{"compound": "Bi2Te3-type In2Te3", "space_group": "R-3m", "system": "Ta_In center, 1-in-14 replacement", "method": "HSE06", "density of states within about 0.4 eV of the Fermi energy [states/eV per atom]": 0.159}
{"compound": "MgPd12Zr3", "space_group": "P4/mmm", "system": "neutral Mg_Pd center (site 3 of 5), 32-atom host supercell", "method": "r²SCAN", "density of states within about 0.4 eV of the Fermi energy [states/eV per atom]": 0.171}
{"compound": "4Hb-TaS2", "space_group": "P63/mmc", "system": "Mg substituting for Ta (site 1 of 2), 1 in 12", "method": "r²SCAN+D3(BJ)", "density of states within about 0.4 eV of the Fermi energy [states/eV per atom]": 0.435}
{"compound": "Mo7W5", "space_group": "P2/m", "system": "neutral V_Mo center (site 2 of 4), 24-atom host supercell", "method": "r²SCAN", "density of states within about 0.4 eV of the Fermi energy [states/eV per atom]": 0.535}
{"compound": "Ge4NbNi2Zr", "space_group": "P4mm", "method": "HISS", "density of states within about 0.4 eV of the Fermi energy [states/eV per atom]": 0.230, "degree of spin polarisation around EF [%]": -3.44, "max. atomic spin moment ms [μB]": 0.642}
{"compound": "Al2Fe3Si", "space_group": "P-3m1", "method": "optB88-vdW", "remark": "doubtful: the run may have ended in a false, metastable or unconverged electronic or spin state", "density of states within about 0.4 eV of the Fermi energy [states/eV per atom]": 0.978, "max. atomic spin moment ms [μB]": 0.001}
{"compound": "Ag3Zr2", "space_group": "I4/mmm", "system": "Nb_Zr center, 1-in-10 replacement", "method": "GGA-PBEsol", "density of states within about 0.4 eV of the Fermi energy [states/eV per atom]": 0.572}
{"compound": "A15 PtTi3", "system": "As_Ti center, 1-in-24 replacement", "method": "HSE06", "density of states within about 0.4 eV of the Fermi energy [states/eV per atom]": 0.764}
{"compound": "AlBiO6Ru2", "space_group": "R3", "system": "neutral V_Al center, 40-atom host supercell", "method": "r²SCAN", "density of states within about 0.4 eV of the Fermi energy [states/eV per atom]": 0.355, "degree of spin polarisation around EF [%]": -70.71, "net spin magnetic moment per cell [μB]": 11, "max. atomic spin moment ms [μB]": 0.987}
{"compound": "Al2CaMgZn2", "space_group": "P-3m1", "method": "HSE06", "density of states within about 0.4 eV of the Fermi energy [states/eV per atom]": 0.312}
{"compound": "L12 Co3Ti", "system": "Re_Co center, x_Re = 16.7%", "method": "r²SCAN+SOC", "density of states within about 0.4 eV of the Fermi energy [states/eV per atom]": 0.956, "net spin magnetic moment per cell [μB]": 5.467, "max. atomic spin moment ms [μB]": 1.640, "maximum absolute local orbital moment [μB]": 0.067}
{"compound": "C3Mo2W4", "space_group": "Cm", "method": "MS-PBEl", "density of states within about 0.4 eV of the Fermi energy [states/eV per atom]": 0.564}